Calculated properties

Formula  Space group  Case  Method  Remark  Result
Nb5W3  P4/mmm  (110) surface, 6.8 Å film  DFT (PBEsol)  -  workfunction 4.69 eV
Sn6Ge2Te3Se5  I4/mmm, No. 139  -  DFT-LDA  doubtful: it includes the strain energy of another functional's geometry  Sn3GeTe4–Sn3GeSe4 mixing energy (P4/mmm endmembers as reference) 14.22 meV atom⁻¹
MgNi2Si2(100)  I4/mmm, No. 139  11.4 Å thick layer  vdW-DF3-opt2  -  DOS near E_F (about ±0.2 eV) 0.462 states/eV per atom
YFeB  P4/nmm, No. 129  neutral Y_Fe defect, supercell size: 24 atoms  PBEsol+DMFT  -  largest long-lived d-shell local moment in the paramagnetic state 0.855 Bohr magnetons; maximum instantaneous local moment of a d shell 1.921 Bohr magnetons
V3Cr2  I4/mmm, No. 139  W_Cr defect, substitution level 1/10  r2SCAN meta-GGA  -  unit-cell parameter a 2.928 Å; c-axis lattice parameter 14.68 Å; ⟨d⟩ from the doped site to its 8 NNs 2.568 Å; relative change in volume per atom 1.663 %
MgRhPdZn(110)  F-43m, No. 216  4.3 Å thick layer  MVS  -  workfunction 4.24 eV
WRu2Zn  P4/mmm  -  HISS  -  DOS near E_F (about ±0.2 eV) 0.376 states/eV per atom; average v_F 4.275 10⁵ m/s
SrPb2Te3  Immm, No. 71  -  PET-MAD-S 1.6 (machine-learned potential)  -  formation enthalpy -1.03 eV/atom